amorphous InGaZnO4, Ga atom (bonded to 5 O; 3.83 Å from the defect) at an O vacancy (charge +2; the missing O was bonded to 1 In, 1 Ga and 1 Zn; nearest metals In at 2.1 Å, Ga at 2.3 Å, Zn at 2.4 Å, In at 3.0 Å and In at 3.4 Å) by DFT-r2SCAN (remark: not checked against measurements; a learned potential made the glass; without the cell's charged background, about 0.2 eV higher per unit of positive charge; with the core hole its sign may differ) -> initial-state contribution to the Ga 1s binding energy shift from the average over Ga atoms in the defect-free film 0.20 eV, initial-state Ga 1s core-level shift (CLS) from the same atom's binding energy in the pristine structure 0.09 eV